First-principles data

With r²SCAN, we obtain for Al4CdB7 (space group P-3m1, trigonal) a ΔH_f of -0.01 eV/atom. Calculations on AlPtNi4Co4 (space group Cmmm, orthorhombic) with r²SCAN yield a mean E_vac for a set of vacancies of 1.57 eV. Calculations on AlCoYLaO6 (space group P2_1, monoclinic) with r²SCAN yield a density of 6.42 g/cc, a ΔE vs. competing phases of 33 meV atom⁻¹ and a crystal binding energy relative to isolated atoms of 6.42 eV/atom. Calculations on SnMg7Te8 (space group F-43m, cubic) with r²SCAN yield an incompressibility of 35 GPa. Calculations on CoLiP2O7 (space group C2, monoclinic) with r2SCAN+U yield a theoretical band-gap energy of 1.69 eV. Calculations on Sn16Cd7MoMg8As32 (space group P-4, tetragonal) with r2SCAN+rVV10 yield an incompressibility of 57 GPa. With r²SCAN, we obtain for Zr2SiAs(10-10) (space group P6_3/mmc, hexagonal) a specific surface energy of 1.16 J/m2. Calculations on W5Ge3 (space group P4mm, tetragonal) with r²SCAN yield a weighted surface energy of the Wulff shape of 1.42 J/m2, a surface area fraction of the dominant form on the equilibrium crystal shape of 40 %, an ECS flatness of 1.59, an elongation of the Wulff shape of 1, a particle sphericity from the Wulff construction of 0.83 and a 5 nm particle formation energy of 0.433 eV/atom.